DFT results

Compound	Symmetry	Theory	Remark	Highest optical phonon frequency at Γ [cm⁻¹]
SrBaTi2O6 (strontium barium titanium oxide)	No. 123	rigid-ion Morse (force field)	without LO-TO splitting	713